Calculated properties

Q: What does WC give for a two-dimensional (2D) nanosheet of niobium diselenide (NbSe2) (+3% uniaxial strain along a shortest lattice vector)?
A: The density of states N(E) averaged over approximately E_F ± 0.2 eV is 0.685 states/eV per atom.

Task: estimate the PBEsol result for Al2Mg2Ca in Cm.
Answer: density of states N(E) averaged over approximately E_F ± 0.2 eV 0.403 states/eV per atom

Task: estimate the PBEsol result for InTa2C in P63/mmc.
Answer: density of states N(E) averaged over approximately E_F ± 0.2 eV 0.424 states/eV per atom

Q: What does PBE give for hcp platinum in P63/mmc?
A: The density of states N(E) averaged over approximately E_F ± 0.2 eV is 1.849 states/eV per atom.

Q: What does PBE+D3(BJ) give for Si2Bi2O in I4/mmm (at 1 GPa)?
A: The density of states N(E) averaged over approximately E_F ± 0.2 eV is 0.361 states/eV per atom.

Q: What does PBEsol give for Ga2PSb in R3m?
A: The density of states N(E) averaged over approximately E_F ± 0.2 eV is 0.051 states/eV per atom.

Q: What does r2SCAN give for fcc titanium?
A: The density of states N(E) averaged over approximately E_F ± 0.2 eV is 1.549 states/eV per atom and the ⟨v_F⟩ is 3.520 10⁵ m/s.

Task: estimate the PBE result for AgRu2Ta in Fm-3m.
Answer: density of states N(E) averaged over approximately E_F ± 0.2 eV 1.379 states/eV per atom, ⟨v_F⟩ 2.847 10⁵ m/s, Hill-averaged shear modulus G_H 63.92 GPa, VRH Young's modulus 175.6 GPa, single-crystal elastic constant C11 261.0 GPa and single-crystal elastic constant C12 217.7 GPa

Task: estimate the r²SCAN+SOC result for gray antimony (Sb) (at 3 GPa) (remark: doubtful).
Answer: density of states N(E) averaged over approximately E_F ± 0.2 eV 0.111 states/eV per atom

Task: estimate the PBEsol result for AuPtFe6 in P4/mmm (+0.75% uniaxial strain along [110]).
Answer: density of states N(E) averaged over approximately E_F ± 0.2 eV 1.000 states/eV per atom, spin polarization P close to the Fermi level -60.58 %, largest local magnetic moment (spin contribution) 2.661 μ_B, strain-induced change in total energy 0.387 meV/atom and uniaxial stress (+ tensile, − compressive) 1.280 GPa

Q: What does LDA (VWN) give for YRu2P2 in I4/mmm (+2% uniaxial strain along [001], other dimensions held)?
A: The density of states N(E) averaged over approximately E_F ± 0.2 eV is 0.378 states/eV per atom.

Task: estimate the r2SCAN result for a two-dimensional (2D) nanosheet of chromium diselenide (CrSe2) (+1% uniaxial strain in its plane, at right angles to a shortest lattice vector).
Answer: density of states N(E) averaged over approximately E_F ± 0.2 eV 0.595 states/eV per atom, spin polarization P close to the Fermi level 73.37 %, largest local magnetic moment (spin contribution) 2.653 μ_B, strain-induced change in total energy 0.636 meV/atom and 2D uniaxial stress σ (positive in tension) 0.530 N/m

Q: What does LDA give for TiWZr2Si4 in Pm (-0.8% uniaxial strain along [100])?
A: The density of states N(E) averaged over approximately E_F ± 0.2 eV is 0.533 states/eV per atom, the strain-induced change in total energy is 1.009 meV/atom and the uniaxial stress (+ tensile, − compressive) is -2.351 GPa.

Task: estimate the PBE result for PtNi3Si4 in Pm (+1.5% biaxial strain in the (001) plane).
Answer: density of states N(E) averaged over approximately E_F ± 0.2 eV 0.275 states/eV per atom, strain-induced change in total energy 4.931 meV/atom and direction-averaged in-plane stress σ_ip (positive for tension) 4.005 GPa

Q: What does PBEsol give for AlMo4CP2 in P-3m1?
A: The density of states N(E) averaged over approximately E_F ± 0.2 eV is 0.792 states/eV per atom.

Task: estimate the LDA result for Tl4C3 in R-3m.
Answer: density of states N(E) averaged over approximately E_F ± 0.2 eV 0.177 states/eV per atom, Hill-averaged shear modulus G_H 33.82 GPa, VRH Young's modulus 89.59 GPa, single-crystal elastic constant C11 157.0 GPa, single-crystal elastic constant C12 85.02 GPa and single-crystal elastic constant C13 46.42 GPa